First-principles data

| Formula | Case | Method | Remark | Result |
|---|---|---|---|---|
| free-standing (001) slab of nonpolar orthorhombic (Pbcn) ZrO2 with 4 cation layers | clean slab, indexed to a 5.0 × 5.6 × 5.2 Å bulk cell | r²SCAN on r²SCAN+rVV10 geometries | not checked against measurements; the Pbcn crystal isn't quite a minimum; the film left that phase as it relaxed, and what it became depends on the search | excess energy per surface area (mean of both faces, relative to the crystal) 1.448 J/m²; energy relative to the bulk monoclinic (P21/c) phase 763.8 meV per cation; magnitude of the difference between its faces' vacuum levels 0.00 eV |
| free-standing (100) slab of nonpolar orthorhombic (Pbcn) Hf0.5Zr0.5O2 with 6 cation layers | layered order with alternate Hf and Zr planes, 4.9 × 5.7 × 5.2 Å reference cell for indices, -3% biaxial lattice strain, no surface passivation | HSE06 on r²SCAN+rVV10 geometries | not checked against measurements; the film left that phase as it relaxed, and what it became depends on the search | excess energy per surface area (mean of both faces, relative to the equally strained crystal) 1.397 J/m²; energy relative to the bulk monoclinic (P21/c) phase without strain 537.3 meV per cation; magnitude of the difference between its faces' vacuum levels 0.00 eV |
| polar o-phase (Pca21) HfO2 (001) film with 4 layers of metal ions and vacuum on both sides | c is the polar axis, 2 O per 26 Å² exchanged for F on each surface (2 F per O), faces assigned from the as-cleaved polarization | HSE06 on r²SCAN+rVV10 geometries | not checked against measurements; the film left that phase as it relaxed, and what it became depends on the search | excess energy per surface area (mean of both faces, relative to the crystal and free HF and H2O at 0 K) -1.504 J/m²; energy relative to the bulk monoclinic (P21/c) phase and free HF and H2O at 0 K -542.3 meV per cation; vacuum level at the polarization's positive face minus that at its negative face 0.00 eV |